Q: What does r²SCAN+rVV10 give for Zn2MgCl6 [Pmmn]?
A: The bulk modulus is 20 GPa.

Task: estimate the r²SCAN result for SnMg2O4 [P4_122].
Answer: bulk modulus 147 GPa

Task: estimate the r²SCAN+rVV10 result for LiBN [Immm].
Answer: bulk modulus 107 GPa

Task: estimate the r²SCAN result for BaThAs2 [P63/mmc].
Answer: bulk modulus 60 GPa

Q: What does r²SCAN give for Al14Ca12O33 [I-4]?
A: The bulk modulus is 105 GPa.

Task: estimate the r²SCAN result for BiLi2SbO6 [P2/c].
Answer: bulk modulus 101 GPa

Task: estimate the r²SCAN result for TiRh4SnBi2 [I4/mmm].
Answer: bulk modulus 111 GPa

Task: estimate the r²SCAN+rVV10 result for Bi2Nb2O [I4/mmm].
Answer: bulk modulus 61 GPa

Task: estimate the r²SCAN result for Sn6Pd25Mo [Pm-3m].
Answer: bulk modulus 174 GPa

Q: What does r²SCAN give for Ba2C6O [P-3m1]?
A: The bulk modulus is 113 GPa.

Task: estimate the r²SCAN+rVV10 result for WAlO4 [C2/m].
Answer: bulk modulus 271 GPa

Task: estimate the r²SCAN result for W2Ta2SnZr12O36 [C2].
Answer: bulk modulus 128 GPa

Q: What does r²SCAN+rVV10 give for PbLa2Se4 [I-42d]?
A: The bulk modulus is 64 GPa.

Q: What does GGA-PBEsol give for Tc3Si [P4_2/n]?
A: The bulk modulus is 285 GPa.

Q: What does r²SCAN give for Ga2Pd5Th [I4/mmm]?
A: The bulk modulus is 153 GPa.

Q: What does r²SCAN give for In7ScO12 [R3]?
A: The bulk modulus is 178 GPa.

Q: What does r²SCAN+D4 give for ZnHPTeO6 [P2_1]?
A: The bulk modulus is 54 GPa.

Q: What does r²SCAN give for GaRh2Ni5 [P4/mmm]?
A: The bulk modulus is 219 GPa.

Q: What does r²SCAN give for CrAsO4 [Pnma]?
A: The bulk modulus is 109 GPa.

Q: What does r²SCAN give for CaBe2Ge2-type Ir2HoSi2?
A: The bulk modulus is 198 GPa.

Task: estimate the r²SCAN result for Pd2Y3 [P4/mbm].
Answer: bulk modulus 77 GPa

Q: What does GGA-PBEsol give for Ni20Mo3B6 [Fm-3m]?
A: The bulk modulus is 271 GPa.

Q: What does r²SCAN+rVV10 give for MoBS3 [P-3m1]?
A: The bulk modulus is 58 GPa.

Task: estimate the r²SCAN result for Ga2Cu2Li4Cs4Se5S3 [C2].
Answer: bulk modulus 27 GPa